Formula; Case; Functional; Length of the new O-H bond in the product (shorter of two) [Å]; Length of the new O-H bond in the product (longer of two) [Å]
SiO2(0001) (α-quartz) with a surface hydroxyl density of 9.7 nm⁻² in the form of geminal silanols; "etch step (*O)SiF3 + HF(g) → *OH + SiF4(g) (HF breaking the last Si-O back bond, with a neighbouring group of the surface as the proton's relay; once the site has reacted with 1 HF), cell area 1.44 nm²"; r²SCAN+rVV10; 0.96; 0.98